First-principles data

According to DFT (r2SCAN), Y2PtCu (Pmn21) has a platinum electric field gradient (Vzz) of -19.8 ×10²¹ V/m² and a ηQ(Pt) of 0.65.
According to DFT (r2SCAN), neutral V(Ta) in Ta2Co (I4/mcm) (Ta-rich growth conditions) (remark: ends as Co on Ta's site beside a vacancy of Co) has a ΔEf of 3.4 eV.